Calculated properties

Task: estimate the RPBE result for diffusion of the pair of substitutional P and a vacancy on Ni sites along the (110) twin boundary in MnP-type NiSi (remark: not checked against measurements; the defect's lowest form includes an antisite, and might come apart).
Answer: segregation energy referenced to the identical defect in bulk NiSi (negative values favor segregation) -0.77 eV